clean Cu(111) surface, surface Cu atom (bonded to 9 Cu, and to O of the adsorbate; level with the adsorbate-free surface's top heavy atom; one of 5 alike) beside reacted H2O2 (split into 2 × OH (on Cu)), surface concentration Γ = 1.14 nm⁻²
functional: r2SCAN ΔSCF on r2SCAN+rVV10 geometries
remark: other products may be lower
binding energy of the Cu 2p3/2 photoemission line (zero at the Fermi level, calibrated using one measured line): 932.40 eV
Cu 2p3/2 CLS relative to the substrate component: -0.40 eV
Cu 2p3/2 BE shift from the substrate line (initial-state part only): -0.42 eV
Cu 2p3/2 core-level shift from the substrate line (final-state part only): 0.02 eV